Simulation summary

Task: estimate the PBEsol ΔSCF on r²SCAN+rVV10 geometries result for a C atom (in C3H9Si; bonded to 3 H and Si; one of 3 alike) of reacted SiHMe3 (split into C3H9Si (on Co) and H (on Co)) on bare Co(0001) slab (adsorption density 1.19 nm⁻²) (remark: not checked against measurements; other products may be lower).
Answer: core-level C 1s binding-energy shift (relative to C bonded to 3 H and Si in gaseous SiHMe3, after adding the adsorbate-free surface's work function) -1.47 eV

Q: What does DFT (PBEsol) give for ordered Al-for-Ga substitution (1 per 8 Ga sites) in GaAs (gallium arsenide) (space group F4̄3m, #216) (Ga₇AlAs₈ (F4̄3m), uncharged cell, stretched in the [111] direction with all other strains free to relax)?
A: The true stress in tension at 1% strain is 1.28 GPa, the true stress in tension at 2.5% strain is 3.14 GPa, the true stress in tension at 5% strain is 6.02 GPa, the true stress in tension at 7.5% strain is 8.53 GPa, the true stress in tension at 10% strain is 10.6 GPa and the true stress in tension at 12.5% strain is 12.1 GPa.